DFT results

| Formula | Case | Method | Remark | Result |
|---|---|---|---|---|
| α-cristobalite SiO2(101) with 4.9 single silanols per nm² | band of the O-H stretch of weakly hydrogen-bonded OH bonded to Si (the higher in wavenumber of 2 such; 2 modes per cell) at the reacting site before the step O-H* + SiMe3(OMe) → O-SiMe2(OMe)* + CH4, 1.6 nm² cell | GGA-PBEsol | not checked against measurements; rough, from few k-points | integrated IR absorption intensity per cell, summed over both in-plane polarisations 790 km/mol |
| 2×1-reconstructed (100) face of silicon with each row consisting of identically oriented NH2–Si–Si–H dimers | band of the Si-N stretch of NH2 bonded to Si (2 modes per cell) at the reacting site before the step N-H* + Hf(NEtMe)4 → N-Hf(NEtMe)3* + HNEtMe, 1.2 nm² per periodic cell | GGA-PBEsol | not checked against measurements | out-of-plane IR intensity per cell 19 km/mol |